DFT-r2SCAN gives CaMgAl<sub>4</sub> (F-43m) an atomic volume of 20 Å³ per atom.
DFT-r2SCAN gives SrVMnP<sub>2</sub> (I-4m2) (remark: metallic, and in good metals electrons carry most of the heat) a Pugh's ductility index (B/G) of 1.74, a longitudinal wave velocity of 5.05 km s⁻¹, a shear wave velocity of 2.88 km s⁻¹, an average acoustic velocity of 3.20 km s⁻¹, a θ<sub>D</sub> of 355 K and a minimal lattice thermal conductivity (k<sub>min</sub>) of 0.84 W/(m·K).
r2SCAN+rVV10 gives Cu<sub>3</sub>(TeO<sub>3</sub>)<sub>2</sub>F<sub>2</sub> (C2/m) an atomic volume of 14 Å³ per atom.
r2SCAN+U gives Tl<sub>2</sub>CuCoF<sub>6</sub> (I4/mmm) a nearest-neighbour Cu–F distance of 1.89 Å, a nearest-neighbour Co–F distance of 2.04 Å and a nearest-neighbour Tl–F distance of 2.90 Å.
r2SCAN+rVV10 predicts that C<sub>10</sub>H<sub>8</sub>N<sub>2</sub>O<sub>4</sub> (P2<sub>1</sub>) has a computed VBM–CBM gap of 2.8 eV.
r2SCAN+rVV10 predicts that C<sub>11</sub>H<sub>15</sub>Cl<sub>2</sub>N<sub>2</sub>O<sub>3</sub>Re (P2<sub>1</sub>) has a number of electrons in occupied 2p states per N atom of 3.4, a centroid of the occupied N 2p PDOS (E<sub>VBM</sub> = 0) of -6.25 eV, a number of electrons in occupied 1s states per H atom of 0.6, a centroid of the occupied H 1s PDOS (E<sub>VBM</sub> = 0) of -5.75 eV, a number of electrons in occupied 5d states per Re atom of 4.7 and a centroid of the occupied Re 5d PDOS (E<sub>VBM</sub> = 0) of -3.85 eV.
DFT-r2SCAN gives Nb5GaGe2 (I4/mcm) a reflectance (λ = 450 nm) of 50 %, a reflectance (λ = 550 nm) of 51 %, a reflectance (λ = 633 nm) of 52 % and a reflectance (λ = 650 nm) of 52 %.
DFT-r2SCAN gives Sr2CaSn2 (P4/mbm) a formation enthalpy of -0.7 eV atom⁻¹.